Computed values

Compound	Symmetry	System	Method	Remark	Result
vitreous AlN	-	reaction Al-N + H2S → Al-SH + H-N of one molecule with one Al-N bond, at one 1.9 Å bond picked as typical, with the attacked Al bonded to 4 N, and the leaving N to 4 Al at angles of 112°, 116° and 121° to the bond	PBE0-D3(BJ) on r²SCAN+rVV10 geometries	the same calculation in r2SCAN+rVV10 missed its lab check on reaction energies; a learned potential made the glass; other bonds change too; the search is unsure in glasses with a metal; the molecule falls apart with no barrier; the attacked bond doesn't fully break	reaction energy (from the free gas and the empty glass, negative if favourable) 2.91 eV
hydroxylated α-cristobalite SiO2(101) (single silanols, 4.9 OH/nm²)	-	band of the bend of OH bonded to Si (mixed with the Si-O stretch of OH bonded to Si; motion of the slab's own bonds; one mode per cell) at the reacting site before the step O-H* + Si(nPr)Cl3 → O-SiCl3* + C3H8, 1.6 nm² cell	DFT (PBEsol)	such values missed their lab check in r2SCAN+rVV10	harmonic wavenumber 991 cm-1
a-Ga-Zn-O (cation ratio Ga:Zn = 1:1)	-	O atom (bonded to 2 Ga and 1 Zn; 3.47 Å from the defect) at interstitial H (charge -1; as H on metal; nearest metals Zn at 1.7 Å, Zn at 1.7 Å, Ga at 3.1 Å, Ga at 3.2 Å and Ga at 3.4 Å)	r2SCAN meta-GGA	not checked against measurements; a learned potential made the glass; usually not the lowest form at this charge; without the cell's charged background, about 0.2 eV higher per unit of positive charge; with the core hole its sign may differ	initial-state O 1s binding-energy shift (relative to its element's mean in the defect-free film) -0.17 eV; initial-state O 1s binding-energy shift (relative to the same atom without the defect) -0.06 eV
the reaction CH3N(CH3)CH2CH2NCH* → CH3N(CH3)CH2CH2N* + CH* on Al-terminated Ni2Al3(10-11)	-	-	harmonic transition-state theory on r²SCAN+rVV10//rev-vdW-DF2	the same calculation in rev-vdW-DF2 missed its lab check on barriers	log10 of the forward rate constant in s⁻¹ (200 °C) -0.7; log10 of the forward rate constant in s⁻¹ (300 °C) 1.8; log10 of the forward rate constant in s⁻¹ (400 °C) 3.5; log10 of the backward rate constant in s⁻¹ (300 °C, per site at unit coverages) -13.3
amorphous In-Zn oxide (In:Zn = 2:1)	-	In atom (bonded to 5 O at 2.06 to 2.30 Å), defect-free, quenched sample 7	HSE06 on r²SCAN geometries	such values missed their lab check, which had only other elements; a learned potential made the glass	quadrupole coupling C_Q of ¹¹⁵In 226 MHz
(2×2)-O_hcp/Ru(0001) at θ_O = 0.25	-	C atom (bonded to O and Cr; one of 3 alike) of intact adsorbed Cr(CO)6, coverage 0.99 per nm²	RPBE ΔSCF on r²SCAN+rVV10 geometries	not checked against measurements; at best metastable, as a reacted form is lower	core-level C 1s binding-energy shift (relative to C bonded to O and Cr in gaseous Cr(CO)6, after adding the adsorbate-free surface's work function) -2.14 eV
Se diffusion along the Σ5 (210)[001] symmetric tilt grain boundary in fcc Ag	-	-	RPBE	the same calculation in r2SCAN missed its lab check	energy of the pair of substitutional Se and a vacancy on Ag sites above the most stable state of Se there 0.09 eV
a-In-Zn-O (cation ratio In:Zn = 5:1)	-	In atom (bonded to 5 O; to 4 O without the defect; 2.99 Å from the defect) at an O vacancy (charge +2; the missing O was bonded to 3 In; nearest metals In at 2.3 Å, In at 2.5 Å, In at 3.0 Å, In at 3.6 Å and In at 3.7 Å)	LAK on r²SCAN geometries	such values missed their lab check, which had only other elements; a learned potential made the glass; includes a lasting rearrangement of the glass	quadrupole coupling C_Q of ¹¹⁵In -283 MHz
a-Ga-Zn-O (cation ratio Ga:Zn = 1:2)	-	Ga atom (bonded to 4 O; 3.44 Å from the defect) at interstitial H (charge -1; as H on metal; nearest metals Ga at 1.6 Å, Ga at 2.4 Å, Zn at 3.0 Å, Zn at 3.2 Å and Zn at 3.3 Å)	r2SCAN meta-GGA	not checked against measurements; a learned potential made the glass; usually not the lowest form at this charge; includes a lasting rearrangement of the glass; without the cell's charged background, about 0.2 eV higher per unit of positive charge; with the core hole its sign may differ	initial-state Ga 1s binding-energy shift (relative to its element's mean in the defect-free film) 0.30 eV; initial-state Ga 1s binding-energy shift (relative to the same atom without the defect) 0.07 eV
wurtzite GaN	-	(Sc(Ga)–Mn(Ga)) defect complex, charge +1, spin 3/2, about Cs symmetry	DD-PBE0 on HSE06 geometries	-	net spin on all the Ga atoms 0.10 electrons; net spin on all the Mn atoms 2.95 electrons; net spin on all the N atoms -0.06 electrons; net spin on all the Sc atoms 0.01 electrons
an extra B atom in amorphous W2C	-	relaxed from the largest voids, mean over sites	r2SCAN meta-GGA	this method missed its lab check; a learned potential made the glass; the glass settled further at some sites; other atoms move most in some hops; some hops end in hardly any well; single hops understate the barrier to diffusion	barrier of the easiest single hop 0.97 eV; solution energy at the easiest hop's saddle (against bulk B) 0.80 eV
amorphous In-Ga-Zn oxide (In:Ga:Zn = 1:4:1)	-	O atom (neighbours Ga at 1.80 Å (which has 4 O), In at 2.03 Å (5 O)), defect-free, quenched sample 2, 1 eV broadening, energy scale calibrated to ZnO's measured peak	LAK with a full core hole on r²SCAN geometries	such values missed their lab check; a learned potential made the glass	onset of the O K-edge absorption (where the cross-section reaches 0.25 Mb) 531.25 eV; centroid of the O K-edge absorption (over 528 to 548 eV) 538.27 eV; peak energy of the O K-edge absorption (1st of 2 peaks) 533.9 eV; peak energy of the O K-edge absorption (2nd of 2 peaks) 538.6 eV
hydroxylated m-HfO2(-111) with terminal and bridging OH coverages of 2.3 and 2.3 nm⁻²	-	intact adsorbed WCl6, coverage 0.76 per nm²	r²SCAN on r²SCAN+rVV10 geometries	at best metastable, as a reacted form is lower; a bond of the surface opens	shift of the vacuum level by the adsorbate (relative to the adsorbate-free surface) 0.51 eV
β-phase Si3N4 (0001) surface functionalized with NH2 at 6.0 groups/nm² and NH at 6.0 groups/nm²	-	etch step (*N)2(*NH)Ge(NH2) + HF(g) + H2O(g) → (*N)2(*NH)GeF + H2O(g) + NH3(g) (HF replacing NH2, with H2O as the proton's relay; Ge in place of the reacting Si atom), 1.50 nm² cell	transition-state theory on rev-vdW-DF2//r²SCAN+rVV10	r2SCAN+rVV10 missed its lab check on barriers	log10 of the rate constant of crossing the barrier in s⁻¹ (from the adsorbed state, 25 °C) -3.6; log10 of the rate constant of crossing the barrier in s⁻¹ (from the adsorbed state, 250 °C) 3.5; log10 of the rate constant of crossing the barrier in s⁻¹ (from the adsorbed state, 600 °C) 7.2
isolated Al adatom at the B-type step (triangular microfacet) on Os(0001)	-	-	DFT (PBEsol)	-	energy at the step's foot relative to the terrace -0.799 eV
cubic Ir	No. 225	vacancy-mediated migration of Cd, on Ir's site, paired with a vacancy of Ir	PBEsol on r²SCAN geometries	the same calculation in r2SCAN missed its lab check on differences between solutes	activation energy of diffusion with equilibrium vacancies 4.30 eV; activation energy of diffusion at a fixed vacancy concentration 2.46 eV
zinc-blende SiC	-	(V(Si)–B(Si)) defect complex, 3C polytype, charge -1, spin 1, about Cs symmetry, nucleus: Si with 4 C at 1.84 to 1.90 Å, 1.84 Å from the atom with the most spin	PBEsol on HSE06 geometries	the ground state is unsure; may be spin-contaminated	net spin on the atom (in its Voronoi cell) 0.010 electrons
clean W(110)	-	reaction Et* → CH2=CH2* + H* (ligand's decomposition on a metal; following C2H6 → Et* + H), 1.13 nm² cell	r²SCAN+rVV10	-	activation barrier 0.26 eV; reverse barrier 0.73 eV
cubic NaCl	No. 225	in shear on (111) along [11-2], other stresses relaxed	r2SCAN meta-GGA	past the first instability in r2SCAN	volume change (at 28% shear strain) 7.0 %; volume change (at 31.5% shear strain) 9.1 %; volume change (at 35% shear strain) 11.3 %; volume change (at 38.5% shear strain) 13.7 %; volume change (at 42% shear strain) 16.4 %; volume change (at 45.5% shear strain) 19.4 %
dissociation of adsorbed ScI3 into adsorbed ScI2 and I on CH3-precovered Al/Sc-terminated Al3Sc(111) (8.6 CH3/nm²)	-	1.16 nm² cell	r²SCAN+rVV10//rev-vdW-DF2	the same calculation in rev-vdW-DF2 missed its lab check on clean surfaces' barriers; it binds differently on the clean surface	energy of the transition state less that on the clean surface, both relative to the gas 3.05 eV
(110)-oriented silicon with hydrogen surface termination outside the reaction site	-	band of the symmetric Ge-H stretch of GeH3 bonded to Ge (mixed with the symmetric Ge-H stretch of GeH3 bonded to Si; one mode per cell) at the reacting site after the step Ge2H6(g) → GeH3* + GeH3* (at two bonded surface atoms (bare Si and bare Ge)), 1.3 nm² cell	r²SCAN+rVV10	the product may have lower forms	harmonic wavenumber 2115 cm-1; anharmonic wavenumber (Morse estimate) 2037 cm-1; harmonic wavenumber with D in place of H 1500 cm-1
α-AlF3(01-12) with a single AlF3 ad-unit	-	reaction Al* + 3 F* + 3 iPrOH(g) → Al(OiPr)3(g) + 3 HF(g) at the added Al atom (originally bonded to 5 F), 1.92 nm² cell	rev-vdW-DF2//r²SCAN+rVV10	r2SCAN+rVV10 missed its lab check on which materials etch	overall reaction energy per atom removed 4.28 eV
a single Cr adatom on bare NiSi(010), in the setting Pnma, whose b is the shortest axis	-	-	RPBE	the same calculation in r2SCAN+rVV10 missed its lab check on metal adatoms; the adatom is metastable, as it's lower once it enters or rearranges the surface; the thin slab distorts; the surface is metastable, as it has a lower form	adsorption energy from the free atom (negative if bound) -3.296 eV
gaseous GeMe3(SiMe3)	-	name: trimethyl(trimethylsilyl)germane	binary-encounter-Bethe (BEB) theory on G0W0 levels//ωB97X-D3(BJ)	not checked against measurements	total electron-impact ionization cross section at 10 eV 0.243 Å²; total electron-impact ionization cross section at 12 eV 1.38 Å²; total electron-impact ionization cross section at 15 eV 4.24 Å²; total electron-impact ionization cross section at 20 eV 11.0 Å²; total electron-impact ionization cross section at 30 eV 20.0 Å²; total electron-impact ionization cross section at 50 eV 26.5 Å²
amorphous InGaZnO4 with 6.9 OH per nm²	-	loss peak (mostly the O-H stretch of hydrogen-bonded OH bonded to Ga and In) in the infrared difference spectrum (after less before, reacting groups only, field normal to the surface, 20 cm-1 line width) of the step O-GaMe2* + H2O → O-GaMe(OH)* + CH4 (earlier: GaMe3 binds at O-H and loses Me as CH4), 1.2 nm² cell	r²SCAN+rVV10	not checked against measurements; one small patch, and a learned potential made the glass; the product may have lower forms	infrared intensity lost (per cell, as that of one line of the same height) 6.2 km/mol
ZnTe	F-43m	Sc on Zn's site, net spin 0 μB at charge +1 and 1 μB at charge 0	HISS	such values missed their lab check	relaxation energy (charge +1, from the geometry of charge 0) 0.22 eV; Huang Rhys factor (charge +1, from the geometry of charge 0) 12; effective phonon energy (charge +1, along the +1/0 configuration coordinate) 16 meV; relaxation energy (charge 0, from the geometry of charge +1) 0.22 eV; Huang Rhys factor (charge 0, from the geometry of charge +1) 12; effective phonon energy (charge 0, along the +1/0 configuration coordinate) 16 meV
cubic Ni	No. 225	freestanding 0.52 nm (100) film, 3 atomic layers	DFT (PBEsol)	-	relaxed interlayer spacing (layers 1 and 2 from the top) 1.681 Å; relaxed interlayer spacing (layers 2 and 3 from the top) 1.681 Å
ZnO	P63mc	Na on Zn's site at the threading mixed (a+c) dislocation, Burgers vector 1/3⟨11-23⟩, line along [0001], glide plane (1-100), lowest core structure found, one defect per 10.4 Å of line	r2SCAN meta-GGA	-	distance from Na to its nearest atom (in the bulk, charge -1) 2.19 Å; Löwdin charge of Na (in the bulk, charge -1) 0.68 e
MgZn3Se4	P-43m	N on Se's site, an ordered alloy	DD-RSH-CAM	a lower state may be missing; a charge may not be stable; this method missed its lab check	transition level above valence band (+1/0) 0.32 eV; transition level below conduction band (+1/0) 3.05 eV
beta-Ga2O3	No. 12	Nb(Ga), octahedral Ga site, charge +1, 1 unpaired electron, no free-carrier scattering, 1e20 defects/cm³	PBEsol (partly with r²SCAN force constants) + T-matrix and Boltzmann transport	the same calculation in r2SCAN missed its lab check on dopants that give free carriers; leaves out scattering by the defect's spin or reorientation	mean phonon-defect scattering rate from the mass change alone (1.5 THz) 0.061 ns⁻¹; mean phonon-defect scattering rate from the mass change alone (2 THz) 0.26 ns⁻¹; mean phonon-defect scattering rate from the mass change alone (3 THz) 1.9 ns⁻¹; mean phonon-defect scattering rate from the mass change alone (4 THz) 7.7 ns⁻¹; mean phonon-defect scattering rate from the mass change alone (6 THz) 4.3 ns⁻¹
amorphous In-Ga-Zn-O (In:Ga:Zn = 1:1:2)	-	In atom (bonded to 5 O and 1 H; to 6 O without the defect; 1.91 Å from the defect) at an O vacancy holding one H (charge -1; as H on metal; the missing O was bonded to 2 In and 2 Zn; nearest metals Zn at 1.9 Å, In at 2.1 Å, Zn at 2.7 Å, In at 3.0 Å and Ga at 3.2 Å)	HSE06 on r²SCAN geometries	such values missed their lab check, which had only other elements; a learned potential made the glass; metals trap two of the electrons, and in HSE06 such forms are almost never as stable as charge +1	quadrupole coupling C_Q of ¹¹⁵In -186 MHz
O vacancy near the interface of SiO2 on Si0.75Ge0.25(001) strained to Si	-	5.6 Å into the amorphous SiO2 from interface 1, at a site bonded to 2 Si, Fermi level at the VBM of Si0.75Ge0.25, against O2 molecules	HISS	one site in one model; not checked against measurements	formation energy (charge 0) 6.40 eV